When rhombohedral SrSc2NbO6 (space group R32, No. 155) is calculated with r²SCAN (remark: doubtful: it includes the strain energy of another functional's geometry), the enthalpy of formation is -3.1 eV/atom. We ran RPBE on monoclinic HfZr2GeO8 (space group P2/m, No. 10) (remark: doubtful) and found that its hole effective mass (harmonic mean over directions) is 0.923 mₑ. We ran PW91 on monoclinic Pt2SeTe3 (space group Pm, No. 6) and found that its average DOS within approximately ±0.2 eV of the Fermi level is 0.403 states/eV per atom. When orthorhombic Al5As3Sb2 (space group Imm2, No. 44) is calculated with PBE+D4, the electron effective mass is 0.35 mₑ. When delta3-MoN ((0001) plane strained biaxially by -1.5%) is calculated with r²SCAN, the lattice constant a is 5.663 Å, the unit-cell parameter c is 5.691 Å, the ρ_calc is 9.242 g/cc, the average distance from each atom to its closest neighbor is 2.137 Å, the shortest Mo–neighbor distance in the first coordination shell is 2.120 Å and the longest center-to-vertex distance in the Mo coordination polyhedron is 2.216 Å. Measurements on unstrained MoN (hexagonal) find a density of 9.2 g/cm³ (298 K). Measurements on unstrained MoN (hexagonal, P63mc) find a = 5.725, c = 5.608 Å (superstructure cell with doubled axes). We ran PBE on monoclinic Pt4GeSi3 (space group Pm, No. 6) (uniaxially strained by -0.5% along [010]) and found that its average DOS within approximately ±0.2 eV of the Fermi level is 0.247 states/eV per atom, its elastic strain energy is 0.151 meV/atom and its σ_uniaxial (tensile > 0) is -0.591 GPa. We ran PBE on rhombohedral Li2NbBiO6 (space group R3, No. 146) (R3 ordering, 50% unlike pairs) and found that its computed E_gap is 0.4 eV. We ran PBE+D4 on trigonal In2AlNSb2 (space group P3m1, No. 156) and found that its average DOS within approximately ±0.2 eV of the Fermi level is 0.207 states/eV per atom.